Formula, Symmetry, Case, Method, Remark, Result
B19 IrW, Pmma, -, WC, -, density of states within about 0.2 eV of the Fermi level 0.615 states/eV per atom; mean Fermi velocity 5.844 10⁵ m/s
trigonal Cu2MgSrSi2, P-3m1, on the lattice of SrMgPt2Si2, BLYP+SOC, -, density of states within about 0.2 eV of the Fermi level 0.441 states/eV per atom
rhombohedral Ti2InC, R3m, on the lattice of MgTi2C, rMS-RPBEl, -, density of states within about 0.2 eV of the Fermi level 0.385 states/eV per atom; mean Fermi velocity 3.790 10⁵ m/s
tetragonal Zn4Ti2La, I4/mmm, -, SOGGA, -, density of states within about 0.2 eV of the Fermi level 0.651 states/eV per atom
tetragonal Hf3Te2, I4/mmm, -, HSEsol, -, density of states within about 0.2 eV of the Fermi level 0.305 states/eV per atom
tetragonal Ba2SbBr, P4/mmm, on the lattice of Sr2SbBr, DFT-LDA, -, density of states within about 0.2 eV of the Fermi level 0.160 states/eV per atom; mean Fermi velocity 3.578 10⁵ m/s
orthorhombic AlCuW, Imma, on the lattice of TaCuAl, hybrid DFT (HSE06), -, density of states within about 0.2 eV of the Fermi level 0.240 states/eV per atom
Ti4GaSiC2, P-6m2, -, vdW-DF-C09, -, density of states within about 0.2 eV of the Fermi level 0.358 states/eV per atom
tetragonal Cu2BaP4, I4/mmm, -, BEEF-vdW, -, density of states within about 0.2 eV of the Fermi level 0.348 states/eV per atom
1T-platinum(IV) selenide, -, +0.75% shear strain between [11-20] and [0001], DFT-LDA, doubtful: it relaxed to a cell whose proportions differ from the given one's by over 8%, density of states within about 0.2 eV of the Fermi level 0.276 states/eV per atom; mean Fermi velocity 4.734 10⁵ m/s; energy relative to the unstrained cell 0.171 meV/atom; shear stress 0.371 GPa
orthorhombic AlTaHf2C4, Pmmm, -, LDA (VWN), -, density of states within about 0.2 eV of the Fermi level 0.129 states/eV per atom
CaLiAuAl, Cmc21, -, hybrid DFT (HSE06), -, density of states within about 0.2 eV of the Fermi level 0.344 states/eV per atom
trigonal Al2Pt2CaMg, P-3m1, -, hybrid DFT (HSE06), -, density of states within about 0.2 eV of the Fermi level 0.317 states/eV per atom
Ni5Al3, Cmmm, +3% biaxial strain in the (010) plane, r2SCAN+rVV10, -, "density of states within about 0.2 eV of the Fermi level 0.442 states/eV per atom; energy relative to the unstrained cell 14.46 meV/atom; mean in-plane stress, positive in tension 6.263 GPa"
trigonal SnSeTe, P-3m1, +1.5% biaxial strain in the (0001) plane, v2-sregTM, doubtful, density of states within about 0.2 eV of the Fermi level 0.607 states/eV per atom
orthorhombic Al4AgRhY2, Amm2, -, DFT (PBEsol), -, density of states within about 0.2 eV of the Fermi level 0.509 states/eV per atom; shear modulus (Hill average) 51.27 GPa; Young's modulus (Hill average) 130.7 GPa; Poisson's ratio (Hill average) 0.275; longitudinal speed of sound in a polycrystal 5.485 km/s; transverse speed of sound in a polycrystal 3.057 km/s
MnP-type IrSi, Pnma, -, OFR2, "doubtful: the average over energy may be far from the value at the Fermi level itself, and can even change the other way", density of states within about 0.2 eV of the Fermi level 0.465 states/eV per atom
NbW2S4Te2, Cm, at 4.5 GPa, r2SCAN+D3(BJ), -, density of states within about 0.2 eV of the Fermi level 0.378 states/eV per atom
monoclinic Mo5W, C2/m, -, WC, "doubtful: the average over energy may be far from the value at the Fermi level itself, and can even change the other way", density of states within about 0.2 eV of the Fermi level 0.600 states/eV per atom
monoclinic AlGaZn2, C2/m, at 16 GPa, LAK, -, density of states within about 0.2 eV of the Fermi level 0.261 states/eV per atom; mean Fermi velocity 14.53 10⁵ m/s
trigonal FeTa2, P-3m1, at 2.5 GPa, HSEsol, -, density of states within about 0.2 eV of the Fermi level 0.270 states/eV per atom
InLaYAl, F-43m, -, hybrid DFT (HSE06), -, density of states within about 0.2 eV of the Fermi level 0.344 states/eV per atom; mean Fermi velocity 5.642 10⁵ m/s
TiNb5, Cmmm, at 7.5 GPa, r2SCAN+SOC, -, density of states within about 0.2 eV of the Fermi level 1.414 states/eV per atom
Sc3ZrAs2, P-4m2, on the lattice of Sc3ZrSb2, HSEsol+SOC, -, density of states within about 0.2 eV of the Fermi level 0.568 states/eV per atom
CoSi, P63/mmc, -, DFT-LDA, -, density of states within about 0.2 eV of the Fermi level 0.470 states/eV per atom; mean Fermi velocity 5.610 10⁵ m/s; energy relative to the P213 structure 265.5 meV/atom
rhombohedral Mo2TaTiO6, R3, on the lattice of TiVMo2O6, DFT (PBEsol), doubtful: it relaxed to a cell whose proportions differ from the given one's by over 8%, density of states within about 0.2 eV of the Fermi level 0.678 states/eV per atom
tetragonal VTa2C2Si, I4mm, -, optB86b-vdW, -, density of states within about 0.2 eV of the Fermi level 0.394 states/eV per atom
rhombohedral SnGe2C, R3m, at 4 GPa, DFT (r2SCAN), -, density of states within about 0.2 eV of the Fermi level 0.036 states/eV per atom
Hf2TiSi6, C222, -, DFT (PBEsol), -, density of states within about 0.2 eV of the Fermi level 0.390 states/eV per atom; shear modulus (Hill average) 110.7 GPa; Young's modulus (Hill average) 266.4 GPa; Poisson's ratio (Hill average) 0.203; longitudinal speed of sound in a polycrystal 6.524 km/s; transverse speed of sound in a polycrystal 3.983 km/s
hexagonal CoVSi, P63mc, -, DFT (r2SCAN), -, density of states within about 0.2 eV of the Fermi level 0.268 states/eV per atom
orthorhombic NiPdSr, Imma, -, DFT-LDA, -, density of states within about 0.2 eV of the Fermi level 0.697 states/eV per atom
CaAg2Ga3, P6/mmm, on the lattice of CaPd2Ga3, DFT (r2SCAN), -, "density of states within about 0.2 eV of the Fermi level 0.226 states/eV per atom; Drude plasma energy (mean over directions) 6.350 eV; Drude plasma energy (in the basal plane) 6.368 eV; Drude plasma energy (along c) 6.315 eV; resistivity times mean free path, ρλ (mean over directions) 13.37 10⁻¹⁶ Ω m²; resistivity times mean free path, ρλ (in the basal plane) 13.22 10⁻¹⁶ Ω m²"